First-principles data

compound  space group  case  method  remark  surface energy [J/m2]
MgFeIr  Imma  (013) surface  r²SCAN  -  1.87
tetragonal Sc$_{4}$TaRu$_{5}$  P4/mmm  (111) face  r2SCAN+rVV10  -  2.65
parakeldyshite (Na2ZrSi2O7)  P-1  (110) surface  r²SCAN  -  1.04
cubic Ti$_{3}$Nb$_{13}$  Pm$\bar{3}$m  (210) face  r²SCAN  -  2.25
CdIn2GeN4  Pmn21  (110) surface  r2SCAN+rVV10  -  1.61
Cu2CdSnSe2S2  C2  (100) surface  r2SCAN+rVV10  may be polar  0.98
monoclinic Cs$_{2}$SiS$_{3}$  C2/m  (001) face  r²SCAN  -  0.18
HoNiGa4  Cmcm  (100) surface, no spin  r²SCAN  -  1.22
monoclinic V$_{4}$Al$_{5}$  C2/m  (40$\bar{3}$) face  r²SCAN  -  1.87
orthorhombic SrNi$_{5}$As$_{3}$  Cmcm  (010) face, non-spin-polarized  r²SCAN  -  1.23
monoclinic Ba$_{2}$CrO$_{4}$  P2$_{1}$/c  (10$\bar{1}$) face  r²SCAN  -  0.72
orthorhombic ZrWSi  Pnma  (001) face  PBEsol  -  2.71